Computed values

Crystal	Case	Theory	Remark	C_Q (e²qQ/h) of ¹⁷O [MHz]
amorphous InGaZnO₄ quenched at 270 K/ps	O atom (bonded to 1 In, 1 Ga and 1 Zn; 2.80 Å from the defect) at an O vacancy (charge 0; the missing O was bonded to 2 In and 1 Ga; nearest metals In at 1.0 Å, In at 2.2 Å, Ga at 2.9 Å, Ga at 3.4 Å and Zn at 3.7 Å)	HSE06 on r2SCAN geometries	such values missed their lab check; a learned potential made the glass; the structure isn't a minimum in HSE06	5.56